Simulation summary

- zinc-blende AlAs [F-43m], Be on Al's site next to a vacancy of As, charge 0, C3v symmetry: PBEsol at r2SCAN's lattice Be–As separation averaged over 3 neighbours of the defect's beryllium atom (64-site supercell, single-k-point sampling) 2.208 Å